compound  symmetry  system  theory  remark  result
α-Mg2C3  -  nickel dopant on a carbon site (Ni_C) (2-fold site), substitution level 1/24  HSE06  -  energy of substitution 3.83 eV
Sb4S3Se3  Pmc21  free-standing 2D crystal, 1-layer  LDA  -  reciprocal of the direction-averaged inverse hole effective mass 0.293 mₑ
Mg4STe3  Pmn21  antimony dopant on a magnesium site (Sb_Mg) (site 3 of 3), substitution level 1/16  LDA  -  total magnetization of the cell 1 μ_B; maximum spin magnetic moment on a single atom 0.258 μ_B
Mo2V5  -  (100) thin film, slab thickness ca. 9 Å, Miller indices {332} in the underlying cubic lattice, Cr substitution at the outermost V positions  PBEsol  -  nearest-neighbor distance averaged over all atoms 2.455 angstrom; geometric thickness (center to center of the outermost atoms) 7.649 angstrom; nearest-neighbour distance from a substitution site to the rest of the slab 2.290 angstrom
In2Rh  Fm-3m  -  LDA  without LO-TO splitting  highest-frequency Γ mode without LO–TO splitting 175 cm-1
Zn4PtRhLa2  Amm2  neutral lanthanum vacancy defect (Vac_La) (13-fold site), cell size N_atoms = 32  r²SCAN  -  DOS within ~0.4 eV of E_F 0.457 states/eV per atom
orthorhombic Mo2C(110) surface  -  thickness t = 3.7 Å  PBEsol  -  surface energy γ 3.22 J/m2
Pd5CoFe6(001) surface  Immm  thickness t = 16.8 Å  r²SCAN  -  magnetic moment per atom 1.86 μ_B/atom
ZnMn2V  P4/mmm  -  PBEsol  doubtful  DOS within ~0.2 eV of E_F 0.462 states/eV per atom; average Fermi velocity 2.244 10⁵ m/s; spin polarization near the Fermi level -49.82 %; modulus of rigidity (Hill average) 94.10 GPa; E_VRH 238.8 GPa; stiffness matrix element C11 289.7 GPa
HgAg2GeSTe3  Cm  -  GW (G0W0@r2SCAN)  -  calculated max. energy gap near E_F 0.553 eV; calculated E_gap (HOMO-LUMO) 0.553 eV
In5AlSb6  P-4m2  -  r²SCAN  -  cell length a 4.589 angstrom; cell length c 19.46 angstrom
NiCuCa2Si4  Imm2  -  PET-OMat-S (machine-learned potential)  -  volume per atom 18.1 Å³ per atom
LaScPd2Ga2  -  (10-10) film, about 12 Å thick, with In for the outermost Ga  PBEsol  -  DOS within ~0.2 eV of E_F 0.785 states/eV per atom
CuPt4Nb5  P4/mmm  -  SevenNet-0 (machine-learned potential)  doubtful: it relaxed to a cell whose proportions differ from the given one's by over 8%  ΔH_f -0.42 eV atom⁻¹
TiV2Ir  P42/mmc  -  r²SCAN  -  DOS within ~0.4 eV of E_F 0.790 states/eV per atom
AsSCl  P3m1  -  LDA  -  volume per atom 21.1 Å³ per atom